DFT results

formula & system & method & remark & result \\
\hline
gas-phase reaction WOF4 → WF4 + O & - & ωB97M(2)//PBE0-D3(BJ) & not checked against measurements & reaction enthalpy at 298 K 695.9 kJ/mol \\
the gas-phase reaction CH3CCH → CH2CCH + H & - & RPBE//PBE0-D3(BJ) & - & reaction enthalpy at 298 K 347.2 kJ/mol \\
the gas-phase reaction SiH3(NsBu2) + NH3 → SiH2(NH2)(NsBu2) + H2 & - & CCSD(T)//PBE0-D3(BJ) & - & reaction enthalpy at 298 K -54.4 kJ/mol \\
the gas-phase reaction SeH(tBu) → SeH2 + Me2C=CH2 & - & ωB97M-V//PBE0-D3(BJ) & not checked against measurements & reaction enthalpy at 298 K 75.8 kJ/mol; Gibbs energy of reaction at 298 K and 1 bar 29 kJ/mol; Gibbs energy of reaction at 500 K and 1 bar -3 kJ/mol; Gibbs energy of reaction at 700 K and 1 bar -34 kJ/mol \\
gas-phase reaction Sn(hmds)2 + HF → SnF(hmds) + SiMe3(NHSiMe3) & hmds: bis(trimethylsilyl)amido & PBE0-D3(BJ) & not checked against measurements & reaction enthalpy at 298 K -71.1 kJ/mol; reaction entropy at 298 K and 1 bar 86 J/(mol K) \\
gas-phase reaction SnCl3(StBu) → SnCl3(SH) + Me2C=CH2 & - & ωB97M(2)//PBE0-D3(BJ) & not checked against measurements & reaction enthalpy at 298 K 87.1 kJ/mol \\
gas-phase reaction tmeda → CH3N(CH3)CHCH2 + HN(CH3)2 & tmeda: tetramethylethylenediamine & r²SCAN+rVV10//PBE0-D3(BJ) & not checked against measurements & reaction enthalpy at 298 K 50.0 kJ/mol \\
gas-phase reaction CH3C(O)OH + Si(O)(OSiH3)2 → Si(OH)(OSiH3)2(OC(O)(CH3)) & second reactant: a molecular model of a silanone, which is an Si=O; surface modeled: silica & CCSD(T)//ωB97X-D3(BJ) & not checked against measurements & reaction enthalpy at 298 K -301.1 kJ/mol \\
the gas-phase reaction CH3CCC(CH3)O → CH3CCCO + CH3 & - & ωB97M-V//PBE0-D3(BJ) & - & reaction enthalpy at 298 K 359.6 kJ/mol \\
the gas-phase reaction Ru(cymene) + Si(NH2)4 → RuH(NHSi(NH2)3)(cymene) & second reactant: a molecular model of an amino group; surface modeled: silicon nitride; cymene: p-cymene & r²SCAN-D4//ωB97X-D3(BJ) (ωB97X-V for some structures) & not checked against measurements; the new group bends back onto the metal, which a surface may not allow & reaction enthalpy at 298 K -229.8 kJ/mol \\
the gas-phase reaction AlH2(NHtBu) → AlH2(NH2) + Me2C=CH2 & - & PBE0-D3(BJ) & not checked against measurements & reaction enthalpy at 298 K 65.2 kJ/mol; reaction entropy at 298 K and 1 bar 172 J/(mol K) \\
gas-phase oxidative addition RhCp(CO) + SiH4 → RhH(SiH3)Cp(CO) & - & ωB97M-V//ωB97X-D3(BJ) & this method missed its lab check on transition metals' reaction enthalpies & reaction enthalpy at 298 K -201.2 kJ/mol; Gibbs energy of reaction at 100 °C and 1 bar -145.2 kJ/mol; Gibbs energy of reaction at 200 °C and 1 bar -130.0 kJ/mol; Gibbs energy of reaction at 300 °C and 1 bar -114.9 kJ/mol; Gibbs energy of reaction at 400 °C and 1 bar -100.0 kJ/mol \\